{"compound": "reaction Ru(C2H5)Cp(CO)2* + H* → Ru(C2H5)(CO)2* + CpH* on Ru(10-11)", "method": "r²SCAN+rVV10//rev-vdW-DF2", "remark": "the same calculation in rev-vdW-DF2 missed its lab check; the saddle is only one stage's, and another may be higher; DFT didn't follow the whole path", "barrier height from the separately adsorbed reactants [eV]": 0.99}
{"compound": "reaction Ir(EtCp)* + O* → Ir(cyclo[C(CH2CH2)CHCHCHCH])* + OH* on Ir(100)", "method": "rev-vdW-DF2", "remark": "this method missed its lab check", "barrier height from the separately adsorbed reactants [eV]": 1.11}
{"compound": "step in which adsorbed CH2CHCH and adsorbed O react to give adsorbed CHCHCH and adsorbed OH on Rh(100)", "method": "rev-vdW-DF2", "remark": "this method missed its lab check; a lower path, on which other bonds change too, may exist", "barrier height from the separately adsorbed reactants [eV]": 1.30}